Calculated properties

LAK ΔSCF on r²SCAN geometries gives a Ga atom (with a share of the trapped electrons; neighbours O at 1.86, 1.90 and 1.91 Å; nearest metal Ga at 2.61 Å; 3.68 Å from the defect) at interstitial H (charge -1; as a hydroxyl; nearest metals Ga at 2.4 Å, Ga at 2.6 Å, Zn at 2.7 Å, Ga at 3.0 Å and Ga at 3.2 Å) in amorphous gallium zinc oxide with an atomic Ga:Zn ratio of 5:1 (remark: not checked against measurements; a learned potential made the glass; metals trap two of the electrons; includes a lasting rearrangement of the glass; without the cell's charged background, about 0.2 eV higher per unit of positive charge) a Ga 2p chemical shift in binding energy, referenced to the average of all Ga sites in the defect-free film of -0.47 eV.